Task: estimate the PBE result for a sheet of ZnIn2S4 (zinc indium sulfide) (ε_biax = -2.4% in plane).
Answer: lowest optical phonon at the zone centre (negative if imaginary) 18.72 cm⁻¹

Q: What does r2SCAN+D3(BJ)-ATM+SOC give for ordered InTe0.5Se0.25S0.25 (P3m1)?
A: The electron effective mass is 0.09 m_e.

Q: What does PBE give for SrScIr4 (F-43m) (+4.5% biaxial strain in the (001) plane, other dimensions held)?
A: The density of states within about 0.2 eV of the Fermi level is 0.808 states/eV per atom.

Q: What does HSE06@PBE give for HgCd3S2Se2 (P3m1)?
A: The calculated smallest direct gap is 1.125 eV.